PET-OMAD-S+D3(BJ) (machine-learned potential) gives a 2D slab of monoclinic ordered ZrSe<sub>1.5</sub>S<sub>0.5</sub> (space group Cm, #8) (2 layers thick) a cleavage energy of 0.77 J/m².
PBE gives 211 MAX phase Ti<sub>2</sub>AlC a formation energy of -0.75 eV per atom.
r2SCAN+D3(BJ) gives a neutral Zn-site vacancy in orthorhombic LaTh<sub>3</sub>Zn<sub>2</sub> (space group Fmm2, #42) (24-atom supercell, elemental reference states) a formation energy of 1.35 eV.
r²SCAN gives neutral Mg on the Ag site in cubic Mg<sub>2</sub>AgZn (space group Fm-3m, #225) (supercell of 32 atoms) a density of states within about 0.4 eV of the Fermi level of 0.271 states/eV per atom.
PBEsol gives the (11-20) surface of SnSiGe2 (space group R3m) (4.1 Å film, hydrogen-capped) an ionization energy of 4.94 eV.
PBE gives the (100) surface of orthorhombic ordered W<sub>0.5</sub>Mo<sub>0.5</sub>Si<sub>2</sub> (space group Cmmm, #65) (film thickness 9.1 Å) a density of states within about 0.2 eV of the Fermi level of 0.479 states/eV per atom.
WC gives the (001) surface of Fe2Si (space group I4/mmm) (17.6 Å film) a density of states within about 0.2 eV of the Fermi level of 0.901 states/eV per atom, a spin polarisation near the Fermi level of -7.62 % and a largest spin moment on one atom of 2.119 μB.
HSE06@PBE gives the (10-10) surface of trigonal ordered In<sub>0.5</sub>Ga<sub>0.5</sub>AlO<sub>3</sub> (space group P-3m1, #164) (film thickness 5.5 Å) a theoretical band gap of 3.33 eV.
optB88-vdW gives monoclinic ordered In<sub>0.5</sub>Ga<sub>1.5</sub>O<sub>3</sub> (space group Cm, #8) a theoretical widest gap near the Fermi level of 1.988 eV and a theoretical gap between filled and empty levels of 1.988 eV. In the lab, In0.5Ga1.5O3 (alloy) shows a band gap of 4.55 eV (PLD film).
r2SCAN+rVV10 predicts that monoclinic NbWS<sub>4</sub> (space group Cm, #8) has a density of states within about 0.2 eV of the Fermi level of 0.408 states/eV per atom.
MACE-MPA-0 (machine-learned potential) predicts that the (010) surface of orthorhombic AlBN<sub>2</sub> (space group Pmc2<sub>1</sub>, #26) (film thickness 10.0 Å) has a surface energy of 2.26 J/m².
PBE gives monoclinic AlIn<sub>2</sub>BN<sub>4</sub> (space group Cm, #8) (remark: doubtful: the cell and its end members may not have kept one structure) an energy of mixing from AlInN2 and InBN2 in the Cm structure of 37.95 meV/atom.